Computed values

| crystal | space group | system | theory | result |
|---|---|---|---|---|
| TaRuCu2 | P4/mmm | - | PBE | bulk modulus B 200 GPa |
| ordered Mg₀.₅Zn₀.₅ | P6̄m2, #187 | - | r2SCAN | density of states N(E) averaged over approximately EF ± 0.2 eV 0.285 states/eV per atom; avg. Fermi velocity vF 11.68 10⁵ m/s |
| ilmenite-type zinc metastannate | - | +2% (0001) biaxial strain | GLLB-SC | me* 0.24 m₀ |
| Fe₆CoNi | Amm2, #38 | -0.5% (001) biaxial strain | PBEsol | longest Ni bond length in the first coordination shell 2.467 Å; out-of-plane strain ε⊥ for the (001) orientation 0.372 % |
| MgZn2O3 | Imm2 | +2% biaxial strain in the (001) plane | SevenNet-l3i5 (machine-learned potential) | average volume per atom 12.4 Å³/atom |
| ordered Si₀.₅Sn₀.₅ | P6₃mc, #186 | - | PBEsol | ρ 4.528 g/cm^3; mean NN distance 2.592 Å; unit-cell parameter a 4.226 Å; c 6.960 Å; minimum nearest-neighbour distance for Sn 2.592 Å |
| CaZnGe2O6 | P4/mmm | - | PBEsol | heat of formation -1.72 eV atom⁻¹ |
| FePd₃Cu₃Al | P4̄m2, #115 | - | PET-OMat-S (machine-learned potential) | average volume per atom 13.5 Å³/atom |